| formula | symmetry | functional | result |
|---|---|---|---|
| monoclinic CuMgAs2O7 | P2_1/c | r²SCAN+U | Mg quadrupolar coupling magnitude 5.38 MHz; highest zero-field quadrupole resonance frequency of the Mg nuclei 1.55 MHz |
| orthorhombic InGa14Sn | Amm2 | r2SCAN | average volume of indium atoms by Bader partitioning 24.0 Å^3; average volume of gallium atoms by Bader partitioning 19.7 Å^3; average volume of tin atoms by Bader partitioning 26.2 Å^3 |
| hexagonal La3CuAl3Sn2 | P-62m | r2SCAN | density of states at the Fermi level with spin-orbit coupling 0.45 per eV per atom |
| tetragonal NbPt9In2 | P4/mmm | r2SCAN | shortest Nb–Pt bond length 2.76 Å; Pt–Pt nearest-neighbor distance 2.76 Å; shortest Pt–In bond length 2.81 Å |